DFT results

When H bound to the Pd vacancy in palladium silicide (Pd2Si) [P-62m, No. 189] (minimum-energy V_Pd site, H neighbors: 2 Pd) is calculated with r²SCAN, the shortest H-Pd interatomic distance is 1.76 Å and the distance from H to the nearest ideal Pd lattice site (vacant) is 1.18 Å.